Computed values

r²SCAN+SOC run on tetragonal HfTi2Ga2(100) slab (P4/mbm), slab thickness = 14.4 Å finished: γ_surf = 2.21 J m-2
DFT-PBEsol run on PbCd3SnTe5 (Cm) (remark: doubtful: the cell and its end members may not have kept one structure) finished: ΔH_mix relative to PbSn4Te5 (I4/m) and PbCd4Te5 (I4/m) = -2.619 meV per atom
DFT-HSE06 run on orthorhombic RhSn4(110) slab (Ccce), slab thickness = 11.1 Å finished: calculated VBM–CBM gap = 0.00 eV
TASK run on monoclinic Cs2NaLiGe2F12 (C2) finished: electron effective mass m* = 0.99 m0
MS0 run on trigonal HfNbSnS6 (P312), isolated sheet, 1L (remark: doubtful: it includes the strain energy of another functional's geometry) finished: formation energy per atom = -0.97 eV per atom
DFT-r2SCAN run on Heusler FeCo2Ge, point defect Ir(Co), site fraction 1/16 finished: unit-cell parameter a = 5.736 Å, ⟨d⟩ from the doped site to its 8 NNs = 2.544 Å, volumetric strain based on volume per atom = 1.701 %
DFT (LDA) run on CaF2 (Fm-3m), (311) surface, 6.5 Å film finished: ionization potential = 8.49 eV; vs experimental value: CaF2 (Fm-3m): ionisation energy 11.96 eV (printed as work function, Fermi energy plus half the gap)
DFT-PBEsol run on cubic Ti4Ni7Ge6 (Im-3m), point defect Co(Ni) (6-fold site), site fraction 1/14 finished: electronic density of states near the Fermi level (within about 0.4 eV) = 0.875 states/eV per atom
DFT-r2SCAN run on L12 MnPt3 (Pm-3m), (311) surface, 3.5 Å film finished: electronic density of states near the Fermi level (within about 0.2 eV) = 0.849 states/eV per atom, near-EF spin polarization = 17.13 %, largest atomic spin magnetic moment = 4.269 μ_B
r²SCAN+rVV10+SOC run on monoclinic ScInGaN3 (C2) finished: calculated largest gap near EF = 2.405 eV, calculated gap between the highest occupied and lowest unoccupied levels = 2.405 eV
r²SCAN+rVV10+SOC run on Sc3GaN4 (C2/m), (010) surface, 7.8 Å film finished: ionization potential = 3.77 eV
DFT-r2SCAN run on eta-Ti4Cu2O, point defect Fe(Ti) (6-fold site), site fraction 1/16 finished: largest atomic spin magnetic moment = 3.044 μ_B